amorphous Al2O3 surface bearing 7.2 OH groups per nm², full inhibitor layer of benzoic acid (bound by PhCOOH + OH* → C7H5O2* + H2O), surface cell area 1.11 nm², 4.5 molecules nm⁻² by r2SCAN+rVV10 (remark: one patch of a glass that a learned potential made; the slab has a lower form) -> average oxygen–aluminum distance for the bonds that attach the adsorbate to the surface 1.95 Å, mean charge of a molecule's largest adsorbed fragment from Bader analysis -0.88 e, change in the cell's dipole moment from the uninhibited surface (positive if its positive end points outward) 0.91 e Å